polar orthorhombic ZrO₂ with Ce substituting for 6.25% of the cations, (111)-oriented film, ε = +2% (biaxial), one Zr₃₀Ce₂O₆₄ special quasirandom structure, monodomain, x1 along the long cell axis, x3 along P referenced to fluorite
functional: r2SCAN+rVV10
remark: not checked against measurements
C11: 289 GPa
C22: 363 GPa
C33: 360 GPa
C23: 114 GPa
C13: 80 GPa
C12: 105 GPa

Al₃Sc [Pm-3m, cubic], free-standing (100) slab, 1.02 nm thick,, 5 atomic planes thick, aluminum outermost on each side
functional: RPBE on rescaled r2SCAN geometries
remark: not checked against measurements
excess energy with respect to bulk at 0 K with metallic aluminum as the reference for surplus atoms: 0.243 eV atom⁻¹
nominal-area surface energy γ (0 K, excess atoms at the chemical potential of bulk Al metal): 1.14 J/m2